With LDA on r²SCAN+rVV10 geometries, we obtain for a free-standing (101) film of 8 cation layers cut from non-polar orthorhombic (Pbcn) Hf0.5Zr0.5O2 (indexed on a 4.9 × 5.7 × 5.2 Å cell, Hf and Zr in alternate planes, with 3 H2O taken up on each face per 41 Å² cell) (remark: not checked against measurements; sensitive to the arrangement of H) an abs(E_vac(top face) − E_vac(bottom face)) of 0.01 eV.

With PBEsol on r²SCAN+rVV10 geometries, we obtain for a free-standing (110) film of 10 cation layers cut from rock salt (Fm-3m) GaN (2×2 cell, with 3 H2O taken up on each face per 50 Å² cell) (remark: not checked against measurements; the film's outer layers changed phase; sensitive to the arrangement of H) an abs(E_vac(top face) − E_vac(bottom face)) of 0.01 eV.

Calculations on an unsupported 5-cation-layer HfO2 (111) slab cleaved from the cubic Fm-3m phase (with 2 H2O taken up on each face per 44 Å² cell) with LDA on r²SCAN+rVV10 geometries (remark: not checked against measurements; the film left that phase as it relaxed, and what it became depends on the search; sensitive to the arrangement of H) yield an abs(E_vac(top face) − E_vac(bottom face)) of 0.82 eV.

With r²SCAN+rVV10, we obtain for an unsupported monoclinic θ-Al2O3(-201) film (C2/m, 6 cation layers) (indexed on a 11.8 × 2.9 × 5.6 Å cell, 2×1 cell, with 2 HF taken up on each face per 41 Å² cell) (remark: not checked against measurements; sensitive to the arrangement of H) an abs(E_vac(top face) − E_vac(bottom face)) of 0.00 eV and an IP − IP_bare (each from the bulk valence band edge and averaged over both faces) of -1.75 eV.

Calculations on a free-standing (10-11) La2O3 slab (hexagonal, P-3m1) comprising 6 cation layers (indexed on a 3.9 × 3.9 × 6.1 Å cell, 2×1 cell, with 5 H2O taken up on each face per 55 Å² cell) with r²SCAN+rVV10 (remark: not checked against measurements; sensitive to the arrangement of H) yield an abs(E_vac(top face) − E_vac(bottom face)) of 0.01 eV and an IP − IP_bare (each from the bulk valence band edge and averaged over both faces) of 3.41 eV.

With r²SCAN+rVV10, we obtain for free-standing rs-AlN(100) (bulk space group Fm-3m, thickness of 8 cation layers) (2×2 cell, with 2 HF taken up on each face per 32 Å² cell) (remark: not checked against measurements; it may have no barrier to the lower form; sensitive to the arrangement of H; only metastable) an abs(E_vac(top face) − E_vac(bottom face)) of 0.00 eV and an IP − IP_bare (each from the bulk valence band edge and averaged over both faces) of 3.01 eV.

With r²SCAN+rVV10, we obtain for a free-standing (001) film of 6 cation layers cut from α-PbO2-type (Pbcn) SnO2 (indexed on a 4.7 × 5.7 × 5.2 Å cell, 2×1 cell, with 3 HF taken up on each face per 54 Å² cell) (remark: not checked against measurements; sensitive to the arrangement of H) an abs(E_vac(top face) − E_vac(bottom face)) of 0.00 eV and an IP − IP_bare (each from the bulk valence band edge and averaged over both faces) of 0.67 eV.

With r²SCAN on r²SCAN+rVV10 geometries, we obtain for a substrate-free alpha-Ga2O3 film (R-3c corundum) with (10-10) orientation and 10 layers of cations (indexed on a 5.0 × 5.0 × 13.4 Å cell, with 7 H2O taken up on each face per 67 Å² cell) (remark: not checked against measurements; some molecules are loosely bound and turn easily; sensitive to the arrangement of H) an abs(E_vac(top face) − E_vac(bottom face)) of 0.79 eV.